Computed values

When H on the Se site in AsGeSe in Pnna, no. 52 is calculated with r2SCAN+rVV10 with HSE06 band edges (remark: such peaks were too low in GaN; this method missed its lab check on levels), the emission peak if radiative (hole capture at charge -1) is 1.01 eV.
When a C atom (in C6H17N2OZr; bonded to 3 H and N; one of 2 alike) of the adsorbed product of the step O-Zr(NEtMe)3* + H2O → O-Zr(NEtMe)2(OH)* + HNEtMe (earlier: Zr(NEtMe)4 binds at O-H and loses NEtMe as HNEtMe) on amorphous InGaZnO4 surface with OH at an areal density of 6.9 nm⁻² (at a coverage of 0.86/nm²) is calculated with r2SCAN on r2SCAN+rVV10 geometries (remark: one small patch, and a learned potential made the glass; the surface is metastable, as it has a lower form; the product may have lower forms), the Bader charge of C (ground state) is 0.29 e, the Bader charge of C (with the core hole, counting its charge) is -0.78 e and the adsorbate's gain of Bader electrons with the core hole (which overstates the charge transfer) is 0.16.
When AgCd in Pm-3m (r2SCAN structure) is calculated with DFT-PBEsol (remark: the lattice has imaginary phonons at 295 K in one or more functionals), the ballistic conductance per area (across the (001) plane) is 0.833 ×10¹⁵ S/m², the ballistic conductance per area (across the (110) plane) is 0.807 ×10¹⁵ S/m² and the ballistic conductance per area (across the (111) plane) is 0.855 ×10¹⁵ S/m².
When the electron-induced heterolytic cleavage RuOF2 → RuF2⁺ + O⁻ in the gas phase is calculated with r2SCAN-D4//ωB97X-D3(BJ) (remark: not checked against measurements), the thermochemical threshold energy at 0 K is 13.19 eV.